Computed values

A neutral Cu-on-Zr antisite (Cu_Zr) in Zr4NiCu (P4/mcc) (24-atom cell, from the pure elements) was studied in MACE-MPA-0 (machine-learned potential), where its formation energy equals 0.7 eV.
Within PBEsol, a (101) film of LaPdBi2 (about 8 Å thick (on the ordered crystal's own axes), with Sb for the outermost Bi) is found to have a density of states within about 0.2 eV of the Fermi level of 0.692 states/eV per atom.
RuCu2Al6(10-11) surface (P-3m1) (9.9 Å film) was studied in LDA (remark: doubtful: it includes the strain energy of another functional's geometry), where its surface energy equals 1.7 J/m2.
Si substituting for In in InGaSb2 (C222) (1 in 8) was studied in OFR2, where its density of states within about 0.4 eV of the Fermi level equals 0.421 states/eV per atom.
RhCo2Al4(10-11) surface (R-3m) (10.4 Å film) was studied in PBEsol, where its work function equals 4.1 eV.
Within HISS, Ru6Ge2Si (P-62m) is found to have a calculated band gap of 0.0 eV.
Within PBEsol, NbCo2Ni (R-3m) is found to have a lowest optical phonon at the zone centre (negative if imaginary) of 130.8 cm⁻¹.
Within r2SCAN+SOC, Nb8Ir(100) surface (I4/mmm) (14.5 Å film) is found to have a density of states within about 0.2 eV of the Fermi level of 0.988 states/eV per atom.
Within PBEsol, the (0001) surface of Ag3In (P63/mmc) (9.5 Å film) is found to have a work function of 4.5 eV.
Fr3CuAg2Sb2 (C2/m) was studied in HSE06, where its formation energy equals -0.3 eV/atom.
Within optB88-vdW, a neutral Al-on-Cu antisite (Al_Cu) (site 1 of 2) in Cu3AlS4 (I-42m) (40-atom cell, from the pure elements) (remark: doubtful: it includes the strain energy of another functional's geometry) is found to have a formation energy of -2.7 eV.
Within HISS, LaPt6Ga4 (P-6m2) is found to have a density of states within about 0.4 eV of the Fermi level of 0.322 states/eV per atom.
Within HSE06, RbAuO (I4/mmm) is found to have a shear modulus (Hill average) of 11.96 GPa, a Young's modulus (Hill average) of 31.34 GPa, an elastic constant C11 of 51.49 GPa, an elastic constant C12 of 20.70 GPa, an elastic constant C13 of 14.43 GPa and an elastic constant C33 of 47.23 GPa.
Within HSE06, a neutral Nb-on-Sc antisite (Nb_Sc) in ScNbCo4 (F-43m) (24-atom cell, from the pure elements) (remark: doubtful: it includes the strain energy of another functional's geometry) is found to have a formation energy of -9.4 eV.
A neutral La vacancy defect (Vac_La) (14-fold site) in La3Pt2Pd2Ge4 (Immm) (33-atom cell, from the pure elements) was studied in r2SCAN, where its formation energy equals 4.5 eV.
Within SevenNet-l3i5 (machine-learned potential), a neutral Nb vacancy defect (Vac_Nb) in Ba2TlNbO6 (R-3) (40-atom cell, from the pure elements) is found to have a formation energy of 14.4 eV.
Within mBEEF, In6ReO12 (R-3) is found to have a largest spin moment on one atom of 0.760 μB.
Within PBEsol, ZrTiAs2Te2(100) surface (Imm2) (7.2 Å film) is found to have a density of states within about 0.2 eV of the Fermi level of 0.493 states/eV per atom.
Within r2SCAN, AuSnAs(11-20) surface (P3m1) (5.9 Å film) is found to have a mean distance to the nearest neighbour of 2.585 Å, a distance between the film's outermost nuclei of 4.791 Å and a shortest distance between two atoms of 2.490 Å.
Co substituting for Fe (Co_Fe) in Cs2RbFeF6 (Fm-3m) (1 in 4) was studied in r2SCAN (remark: doubtful: it includes the strain energy of another functional's geometry), where its substitution energy equals 1.9 eV.
Zr substituting for Nb (Zr_Nb) (site 3 of 3) in Ta7Nb5 (Cmmm) (1 in 10) was studied in r2SCAN+SOC (remark: doubtful: it includes the strain energy of another functional's geometry), where its substitution energy equals 0.5 eV.
Within HSE06, a (100) film of LaRhPdSbAs (about 9 Å thick (on the ordered crystal's own axes)) is found to have a calculated band gap of 0.0 eV.
Within PBEsol, ordered PbSe0.5Te0.5(100) surface (Pmn21) (4.5 Å film) is found to have an ionization energy of 4.8 eV.
SrAuBi(11-20) surface (P-6m2) (7.2 Å film) was studied in PBEsol, where its density of states within about 0.2 eV of the Fermi level equals 0.385 states/eV per atom.